{"formula": "rhombohedral Co₂RhLa", "sg": "R-3m", "xc": "SevenNet-0 (machine-learned potential)", "elastic constant C44 [GPa]": 15.99, "Poisson's ratio (Hill average)": 0.376}
{"formula": "hexagonal AlZr₅C₂", "sg": "P-6m2", "xc": "PET-OMAD-S (machine-learned potential)", "elastic constant C44 [GPa]": 40.23, "Poisson's ratio (Hill average)": 0.282, "longitudinal speed of sound in a polycrystal [km/s]": 5.469, "transverse speed of sound in a polycrystal [km/s]": 3.014, "elastic Debye temperature [K]": 385.0}
{"formula": "tetragonal Ga₂W₅Hf", "sg": "P-4m2", "xc": "DFT-PBEsol", "elastic constant C44 [GPa]": 92.53, "Poisson's ratio (Hill average)": 0.289, "longitudinal speed of sound in a polycrystal [km/s]": 4.939, "transverse speed of sound in a polycrystal [km/s]": 2.689, "elastic Debye temperature [K]": 356.8}
{"formula": "rhombohedral PbGe₃Si₂N₈", "sg": "R3m", "xc": "PET-OMat-S (machine-learned potential)", "elastic constant C44 [GPa]": 111.4, "Poisson's ratio (Hill average)": 0.236, "longitudinal speed of sound in a polycrystal [km/s]": 7.685, "transverse speed of sound in a polycrystal [km/s]": 4.514, "elastic Debye temperature [K]": 680.4}
{"formula": "tetragonal AgCsSe", "sg": "P4/nmm", "xc": "PET-MAD-S 1.6 (machine-learned potential)", "elastic constant C44 [GPa]": 9.87, "Poisson's ratio (Hill average)": 0.291, "longitudinal speed of sound in a polycrystal [km/s]": 2.543, "transverse speed of sound in a polycrystal [km/s]": 1.380, "elastic Debye temperature [K]": 146.5}
{"formula": "rhombohedral B₂Ga₂Al₃P₇", "sg": "R3m", "xc": "PET-OMat-S (machine-learned potential)", "elastic constant C44 [GPa]": 49.20, "Poisson's ratio (Hill average)": 0.251, "Vickers hardness (empirical estimate) [GPa]": 8.254, "longitudinal speed of sound in a polycrystal [km/s]": 7.421, "transverse speed of sound in a polycrystal [km/s]": 4.278, "elastic Debye temperature [K]": 537.4}
{"formula": "trigonal LiKGeF₆", "sg": "P312", "xc": "PET-MAD-S 1.6 (machine-learned potential)", "elastic constant C44 [GPa]": 18.03, "Poisson's ratio (Hill average)": 0.280, "longitudinal speed of sound in a polycrystal [km/s]": 4.327, "transverse speed of sound in a polycrystal [km/s]": 2.392, "elastic Debye temperature [K]": 327.0}
{"formula": "tetragonal PtCu₂Ag", "sg": "I-4m2", "xc": "EAM (force field)", "elastic constant C44 [GPa]": 70.24, "Poisson's ratio (Hill average)": 0.361}
{"formula": "rhombohedral SbAsP₆", "sg": "R3", "xc": "DFT (LDA)", "elastic constant C44 [GPa]": 41.39, "highest zone-centre vibration of the computed cell [cm⁻¹]": 399.7, "Poisson's ratio (Hill average)": 0.315, "longitudinal speed of sound in a polycrystal [km/s]": 4.181, "transverse speed of sound in a polycrystal [km/s]": 2.173, "elastic Debye temperature [K]": 265.2}
{"formula": "VNi2Si2", "sg": "I4/mmm", "xc": "DFT-HSE06", "elastic constant C44 [GPa]": 71.91, "largest spin moment on one atom [μB]": 1.349}
{"formula": "ZnAl2SnN4", "sg": "I-4", "xc": "PET-OMAD-S+D3(BJ) (machine-learned potential)", "elastic constant C44 [GPa]": 122.7, "Poisson's ratio (Hill average)": 0.294, "longitudinal speed of sound in a polycrystal [km/s]": 7.399, "transverse speed of sound in a polycrystal [km/s]": 3.996, "elastic Debye temperature [K]": 586.4}
{"formula": "trigonal Ga₂Al₂AsBi₃", "sg": "P3m1", "xc": "PET-OMat-S (machine-learned potential)", "elastic constant C44 [GPa]": 19.12, "Poisson's ratio (Hill average)": 0.261, "longitudinal speed of sound in a polycrystal [km/s]": 3.409, "transverse speed of sound in a polycrystal [km/s]": 1.938, "elastic Debye temperature [K]": 203.7}